First-principles data

We ran optB88-vdW on Hf3ZrCl8 in R3m and found that its hole mass (harmonic mean over directions) is 0.602 m_e and its energy of mixing from ZrCl2 and HfCl2 in the R3m structure is -0.082 meV/atom.

We ran LDA on tetragonal BeCN$_2$ in I$\bar{4}$m2 (-2% uniaxial strain along [001]) and found that its energy relative to the unstrained cell is 4.989 meV/atom and its uniaxial stress, positive in tension is -8.320 GPa.

When hexagonal CsCaCO$_3$F in P$\bar{6}$m2 is calculated with SevenNet-0 (machine-learned potential), the bulk modulus is 47 GPa.

We ran HSE06 on trigonal MgHg$_2$ZnTe$_4$ in P3m1 (+3.38% shear strain between [11-20] and [0001]) and found that its computed band gap is 0.9 eV.